1. V-W-In compound V2WIn (No. 123): PBEsol K_0 173 GPa
2. Ti2SnS5Se (No. 156): rVV10 (remark: without LO-TO splitting) ω_max(Γ) 356 1/cm
3. lutetium cobalt germanide (LuCo2Ge2) (No. 139), uniaxial strain ε = +1.5% along [001]: r2SCAN (remark: without LO-TO splitting) ω_max(Γ) 315 1/cm
4. titanium sulfide (TiS) (No. 194), biaxially strained by -2.4% in the (10-10) plane: r2SCAN ⟨v_F⟩ 2.941 10⁵ m/s, E_strain 13.87 meV/atom, direction-averaged in-plane stress σ_ip (positive for tension) -6.675 GPa
5. ordered In0.8Al0.2N (No. 160): GW (G0W0@r2SCAN) calculated lowest direct bandgap 0.669 eV
6. SrBe2PAs (No. 107): TM mean atomic volume 17.2 Å³/atom
7. Na2SiSeO6 (R3), on the lattice of Na2SiTeO6: ωB97X calculated lowest direct bandgap 9.384 eV
8. NiAuSn4 (P4/mmm): OFR2 mean atomic volume 22.3 Å³/atom
9. Pt2AsP3 (P21): r2SCAN formation enthalpy -0.73 eV per atom
10. BaMgBiF (P4/nmm), -1% biaxial strain in the (001) plane: r2SCAN mean atomic volume 26.7 Å³/atom
11. BeZnSn2Sb3P (No. 1): SG4 (remark: doubtful: the gap is so narrow that the bands may be crossed or inverted) calculated lowest direct bandgap 0.251 eV
12. silver cadmium indium sulfide (AgCd2InS4) (No. 121), at 3 gigapascals: HSE06 calculated lowest direct bandgap 1.834 eV
13. Ti-Mo compound TiMo4 (No. 166): RPA@r2SCAN formation enthalpy -0.13 eV per atom
14. scandium cobalt aluminum silicide (Sc3CoAl3Si2) (No. 189): GAM formation enthalpy -0.58 eV per atom
15. calcium aluminum oxide (Ca3Al2O6) (No. 139), at 6 gigapascals: HSE06 calculated lowest direct bandgap 4.421 eV
16. cadmium boride (Cd2B) (No. 164): LDA formation enthalpy 0.30 eV per atom